Calculated properties

| compound | system | method | remark | electronic reaction energy [eV] | reaction free energy with each gas at 1 bar (200 °C) [eV] | reaction free energy with each gas at 1 bar (300 °C) [eV] | reaction free energy with each gas at 1 bar (400 °C) [eV] |
|---|---|---|---|---|---|---|---|
| reaction IrH(PF3)4(g) → 1/3 Ir2P(s) + 1/3 Ir(s) + 11/3 PF3(g) + HF(g) | - | RPBE//rev-vdW-DF2 | this method missed its lab check, putting depositions too far uphill | 1.73 | -1.20 | -1.77 | -2.32 |
| NbBr5(g) + 9/2 SiH3CH3(g) → NbSi2(s) + 5/2 SiBr2(g) + 27/4 H2(g) + 9/2 CH3(g) | - | rev-vdW-DF2 | this method missed its lab check, putting depositions too far uphill | 11.04 | 5.07 | 4.00 | 2.92 |
| the reaction Ti(CH3)2Cp2(g) + 2 SiH3CH3(g) → TiSi2(s) + 14/5 CpH(g) + 28/5 H2(g) | - | RPBE//rev-vdW-DF2 | this method missed its lab check, putting depositions too far uphill | 2.66 | -0.97 | -1.60 | -2.22 |
| reaction of Mo(CO)6 gas with 6 N2O gas to form solid molybdenum, 6 CO2(g) and 6 N2(g) | - | rev-vdW-DF2 | this method missed its lab check, putting depositions too far uphill | -15.75 | -18.99 | -19.62 | -20.26 |
| the reaction 12 Al(CH3)2Cl(g) + ScI3(g) → Al3Sc(s) + 6 Al(CH3)Cl2(g) + 3 AlI(g) + 18 CH3(g) | - | RPBE//rev-vdW-DF2 | this method missed its lab check, putting depositions too far uphill | 34.74 | 24.55 | 22.77 | 21.01 |
| reaction Ru(chd)(CO)3(g) + 3/2 O2(g) → Ru(s) + C6H6(g) + 3 CO2(g) + H2(g) | chd: 1,3-cyclohexadiene | optB88-vdW//rev-vdW-DF2 | this method missed its lab check, putting depositions too far uphill | -6.96 | -8.46 | -8.74 | -9.01 |
| the reaction Ir(MeCp)(cod)(g) + 14 NH3(g) → Ir(s) + 14 HCN(g) + 47/2 H2(g) | cod: 1,5-cyclooctadiene | rev-vdW-DF2 | this method missed its lab check, putting depositions too far uphill | 30.16 | 10.06 | 7.01 | 3.89 |
| reaction Ni(dmap)2(g) + H2(g) → Ni(s) + 2 CH3CHCHN(CH3)CH3(g) + 2 H2O(g) | dmap: 1-dimethylamino-2-propoxide | optB88-vdW//rev-vdW-DF2 | this method missed its lab check, putting depositions too far uphill | 0.36 | -1.77 | -2.21 | -2.64 |
| the reaction 5 RhF6(g) + 13 SiH3CH3(g) → Rh5Si3(s) + 10 SiF3CH3(g) + 39/2 H2(g) + 3 CH3(g) | - | optB88-vdW//rev-vdW-DF2 | this method missed its lab check, putting depositions too far uphill | -76.69 | -85.23 | -86.84 | -88.47 |
| the reaction Mo((CH3)3CN)2(N(CH3)2)2(g) + 2 SiHCl3(g) + 3 H2(g) → MoSi2(s) + 2 CH3C(CH2)CH3(g) + 2 CH3NCH2(g) + 6 HCl(g) + 2 NH3(g) | - | rev-vdW-DF2 | this method missed its lab check, putting depositions too far uphill | 5.31 | 0.73 | -0.19 | -1.10 |
| reaction Rh(MeCp)(chd)(g) + 1/2 chd(g) → Rh(s) + 5/2 C6H6(g) + 2 H2(g) | chd: 1,3-cyclohexadiene | r²SCAN+rVV10//rev-vdW-DF2 | this method missed its lab check, putting depositions too far uphill | -0.20 | -2.44 | -2.82 | -3.20 |
| the reaction CoH(PF3)4(g) + 3/2 SiH3Cl(g) → CoSi(s) + 1/2 SiHCl3(g) + 4 PF3(g) + 5/2 H2(g) | - | r²SCAN+rVV10//rev-vdW-DF2 | this method missed its lab check, putting depositions too far uphill | 1.56 | -1.80 | -2.42 | -3.04 |